Computed values

Task: estimate the EAM (force field) result for TiAgCuAl (P4mm, #99).
Answer: elastic tensor component C44 47.84 GPa, Poisson's ratio (Hill) 0.359, longitudinal wave speed c_L in a polycrystal 4.765 km/s, transverse sound velocity v_t of the polycrystalline aggregate 2.234 km/s and θ_D from the mean sound velocity 296.3 K

Task: estimate the PET-OMat-S (machine-learned potential) result for TaMoN2 (P-6m2, #187).
Answer: elastic tensor component C44 162.0 GPa, Poisson's ratio (Hill) 0.278, longitudinal wave speed c_L in a polycrystal 7.068 km/s, transverse sound velocity v_t of the polycrystalline aggregate 3.918 km/s and θ_D from the mean sound velocity 592.3 K

Q: What does GFN1-xTB (tight binding) give for GaAlP2 (P-4m2, #115)?
A: The elastic tensor component C44 is 46.06 GPa, the Poisson's ratio (Hill) is 0.278, the Vickers hardness H_V from an empirical formula is 5.491 GPa, the longitudinal wave speed c_L in a polycrystal is 6.274 km/s, the transverse sound velocity v_t of the polycrystalline aggregate is 3.479 km/s and the θ_D from the mean sound velocity is 412.3 K.

Q: What does PET-OMAD-S (machine-learned potential) give for LaGeSi (P63/mmc)?
A: The elastic tensor component C44 is 48.70 GPa, the Poisson's ratio (Hill) is 0.318, the longitudinal wave speed c_L in a polycrystal is 4.335 km/s, the transverse sound velocity v_t of the polycrystalline aggregate is 2.240 km/s and the θ_D from the mean sound velocity is 266.5 K.

Q: What does DFT-LDA give for B2 HfRu?
A: The elastic tensor component C44 is 85.36 GPa, the Poisson's ratio (Hill) is 0.300, the longitudinal wave speed c_L in a polycrystal is 5.044 km/s, the transverse sound velocity v_t of the polycrystalline aggregate is 2.693 km/s and the θ_D from the mean sound velocity is 354.7 K.

Q: What does GGA-PBEsol give for Heusler ZrCu2Al?
A: The elastic tensor component C44 is 68.35 GPa, the Poisson's ratio (Hill) is 0.337, the longitudinal wave speed c_L in a polycrystal is 5.505 km/s, the transverse sound velocity v_t of the polycrystalline aggregate is 2.733 km/s and the θ_D from the mean sound velocity is 372.5 K.

Measurements on HgS (cinnabar, P3121) find a longitudinal speed of sound of 2.4 km/s and a transverse speed of sound of 1.27 km/s. Measurements on HgS (phase not stated) find a Debye temperature of 152 K (calorimetric, extrapolated to 0 K).
Task: estimate the GGA-PBEsol result for HgS (P6_3mc, #186).
Answer: elastic tensor component C44 13.28 GPa, Poisson's ratio (Hill) 0.380, longitudinal wave speed c_L in a polycrystal 3.270 km/s, transverse sound velocity v_t of the polycrystalline aggregate 1.441 km/s and θ_D from the mean sound velocity 164.5 K

Q: What does PET-OMAD-S (machine-learned potential) give for famatinite-type InGa3P4?
A: The elastic tensor component C44 is 50.30 GPa, the Poisson's ratio (Hill) is 0.279, the Vickers hardness H_V from an empirical formula is 5.848 GPa, the longitudinal wave speed c_L in a polycrystal is 5.387 km/s, the transverse sound velocity v_t of the polycrystalline aggregate is 2.981 km/s and the θ_D from the mean sound velocity is 356.5 K.

Task: estimate the DFT-LDA result for full-Heusler TiNi2Sn.
Answer: elastic tensor component C44 82.81 GPa and Poisson's ratio (Hill) 0.396

Q: What does PET-OMAD-S (machine-learned potential) give for In2NP (P-4m2, #115)?
A: The elastic tensor component C44 is 41.00 GPa, the Poisson's ratio (Hill) is 0.311, the Vickers hardness H_V from an empirical formula is 5.927 GPa, the longitudinal wave speed c_L in a polycrystal is 5.019 km/s, the transverse sound velocity v_t of the polycrystalline aggregate is 2.626 km/s and the θ_D from the mean sound velocity is 322.1 K.

Task: estimate the DFT-LDA result for Mo3Ag (Pm-3m, #221).
Answer: elastic tensor component C44 171.7 GPa, Poisson's ratio (Hill) 0.325, longitudinal wave speed c_L in a polycrystal 6.040 km/s, transverse sound velocity v_t of the polycrystalline aggregate 3.075 km/s and θ_D from the mean sound velocity 415.5 K

Task: estimate the SevenNet-l3i5 (machine-learned potential) result for MgGeN2 (R-3m, #166).
Answer: elastic tensor component C44 79.31 GPa, Poisson's ratio (Hill) 0.289, longitudinal wave speed c_L in a polycrystal 7.462 km/s, transverse sound velocity v_t of the polycrystalline aggregate 4.065 km/s and θ_D from the mean sound velocity 630.9 K